Simulation summary

We ran rev-vdW-DF2 on CH2CH adsorbate on Al/Cu-terminated η2-CuAl(001) slab (axes b < c < a) and found that its nearest-neighbour C_ads–Al_surf distance is 2.02 Å, its C–H bond distance in the adsorbate is 1.11 Å and its C–C bond distance in the adsorbate is 1.54 Å.
We ran r2SCAN ΔSCF on HSE06 geometries on a Hf atom (bonded to 6 O at 1.98 to 2.21 Å; 2.1 Å from the defect's centre; 6.8 Å into the amorphous HfO2 from the interface) at an O vacancy (charge +2; 6.6 Å into the amorphous HfO2 from the interface) in a stack of HfO2 on Si(001) (remark: atoms' shifts narrowly missed their lab check; one small model of the interface; a final state kept from drawing electrons into an empty level; the frozen core made Hf's shifts 21% too large in test molecules) and found that its Hf 4f core-level shift with respect to the mean binding energy in the interior of a-HfO2 without the defect is 0.54 eV.
When the close-packed ledge of type B (triangular microfacet) on the (111) surface, Ti-terminated, of cubic titanium nitride [Fm-3m, #225] (unreconstructed, one layer high, from the vicinal (553) surface with terraces 11.2 Å wide, lowest-energy edge termination in PBEsol at midway chemical potentials, whose least coordinated atom is Ti with 3 neighbours, with 0.67 more N atoms per period than the crystal and its terraces would have, for the N atom with 4 neighbours within 2.53 Å) is calculated with PBEsol, the outward displacement from the bulk position normal to the vicinal surface is -0.07 Å and the average bond length change relative to bulk is -4.5 %.
We ran TASK on r2SCAN geometries on BAs (F-43m) with 6.25% of the B atoms replaced by Ge (2.3×10²¹ cm⁻³) (neutral dopants arranged periodically, fixed undoped r2SCAN cell, without spin-orbit interaction) (remark: not checked against measurements) and found that its VBM energy of the doped crystal relative to the pristine VBM, after alignment at the host cores is -0.055 eV, its spectral weight PKm(k) of the valence band edge state is 98 %, its percentage contribution of germanium to the valence band maximum (VBM) is 3.9 %, its host-core-aligned shift of the conduction band minimum (CBM) with doping is -0.231 eV, its spectral weight retained by the conduction band edge is 94 % and its Ge character of the CBM is 9.3 %.